Crystal  Theory  Interfacial distance [angstrom]
Pt(001) on a La-terminated La$_{2}$SiO$_{5}$(010) (X1 oxyorthosilicate structure) substrate  r2SCAN+rVV10  2.13
Pt(001) on a SrHfO$_{3}$(001) (orthorhombic perovskite structure) substrate  r2SCAN+rVV10  1.95
Ni(001) on a SnO2-terminated BaSnO$_{3}$(001) (cubic perovskite structure) substrate  r2SCAN+rVV10  1.72
W(110) on a Sc$_{2}$Si$_{2}$O$_{7}$(111) (thortveitite structure) substrate  r2SCAN+rVV10  1.94